DFT results

When Rb$_{2}$KRhF$_{6}$ (Fm$\bar{3}$m) is calculated with HSE06 hybrid DFT, the calculated maximum gap around the Fermi energy is 4.736 eV and the calculated gap between the highest occupied and lowest unoccupied levels is 4.736 eV.